Calculated properties

Q: What does DFT-LDA give for PbCd$_{4}$S$_{3}$Te$_{2}$ (R3m, No. 160)?
A: The calculated E$_{g}$ (direct) is 0.149 eV.

Task: estimate the r2SCAN meta-GGA result for Al$_{6}$Pt$_{4}$RhCu (I4/mmm, No. 139).
Answer: cell volume per atom 14 Å³ per atom

Q: What does HSEsol give for Cs2NaZnF6 (Fm-3m) (remark: without LO-TO splitting)?
A: The highest phonon wavenumber at q = 0 (without LO–TO splitting) is 418 cm-1.

Q: What does vdW-DF-cx give for BaSiF$_{6}$ (Fm$\bar{3}$m, No. 225) (+1.5% isotropic strain within the (001) plane)?
A: The elastic strain energy is 3.655 meV/atom and the mean biaxial stress (tension positive) is 1.807 GPa.

Task: estimate the r2SCAN meta-GGA result for Ga$_{4}$Ba$_{2}$Se$_{3}$STe$_{4}$ (Pm, No. 6).
Answer: m$_{e}$* 0.36 m_0

Task: estimate the DFT (PBEsol) result for HgCa$_{2}$NSb (P4/mmm, No. 123).
Answer: E$_{f}$ -0.7 eV per atom

Task: estimate the rMS-RPBEl result for Ag$_{2}$MgGeSe$_{4}$ (I$\bar{4}$, No. 82).
Answer: calculated band-gap energy 0.8 eV

Task: estimate the SevenNet-l3i5 (machine-learned potential) result for PtHfSr$_{2}$O$_{6}$ (C2/m, No. 12) (-1.5% isotropic strain within the (001) plane).
Answer: cell volume per atom 13 Å³ per atom